DFT results

| Compound | Symmetry | Functional | Remark | ΔH_f [eV per atom] |
|---|---|---|---|---|
| AlTe | No. 166 | r2SCAN+D3(BJ) | - | -0.43 |
| Hf2Se7TeZr2 | No. 6 | rVV10 | - | -1.23 |
| GePdTe | No. 31 | r²SCAN | - | -0.29 |
| CdMg2Se6Zn3 | No. 1 | GGA-PBEsol | - | -0.82 |
| TiTeSe4 | C2/m | r2SCAN+rVV10 | doubtful: it includes the strain energy of another functional's geometry | -0.63 |
| CCr2Ga2Y | No. 123 | rSCAN | doubtful: it includes the strain energy of another functional's geometry | -0.40 |
| CdHg2SnTe4 | No. 82 | GGA-PBEsol | - | -0.12 |
| Cd3HgSe3Te | No. 8 | r²SCAN | - | -0.59 |